Crystal & Space group & System & Functional & Remark & Result & observed \\
\hline
Co6 Ta1 Ti1 & P4/mmm & - & SevenNet-0 (machine-learned potential) & without LO-TO splitting & highest-frequency Γ mode without LO–TO splitting 231 1/cm & - \\
anduoite (RuAs$_{2}$) & - & +1.6% isotropic strain within the (001) plane & PBEsol & - & d$_{max}$ from As to its first coordination shell 2.537 Å; strain perpendicular to the (001) plane -0.811 % & - \\
ordered Sc$_{0.5}$In$_{0.5}$N & P4/mmm & - & PBE & - & calculated direct gap E$_{g}$,dir 0.653 eV & - \\
Cs1 S6 W2 & Fd-3m & - & PW91 & doubtful: it includes the strain energy of another functional's geometry & formation enthalpy -0.48 eV per atom & - \\
Co1 O4 Y2 & I4/mmm & - & MACE-MPA-0 (machine-learned potential) & - & lowest optical phonon frequency at Γ (imaginary shown as negative) -81.61 1/cm & - \\
Pt1 S4 Sn1 & P2/m & -1% isotropic strain within the (100) plane & GW (G₀W₀@PBE) & - & calculated E$_{g}$ 1.67 eV & - \\
ordered W$_{0.25}$Mo$_{0.75}$S$_{2}$ & Imm2 & - & GFN1-xTB (tight binding) & doubtful: it relaxed to a cell whose proportions differ from the given one's by over 8% & compression modulus 56 GPa & - \\
Mn3Ge & P63/mmc & +3.6% biaxial strain in the (10-10) plane, other dimensions held & PBE & - & calculated E$_{g}$ 0.00 eV & unstrained Mn3Ge (phase not stated): band gap 0 eV (a metal, no gap) \\